CdHg3Zn2S6 (P3m1), Au substituting for Zn (site 2 of 2), 1 in 6; PBEsol; substitution energy 2.26 eV
NaGaTe2 (I-42d), Ge substituting for Ga, 1 in 8; r2SCAN; substitution energy 1.59 eV
LaScNi4 (F-43m, #216), Hf-for-Sc substitution, 1 in 4; vdW-DF2 (remark: doubtful: it includes the strain energy of another functional's geometry); substitution energy 0.76 eV
Ga2AlB2As5 (R3m), Sn substituting for Ga (site 2 of 2), 1 in 6; OFR2 (remark: doubtful: it includes the strain energy of another functional's geometry); substitution energy 1.77 eV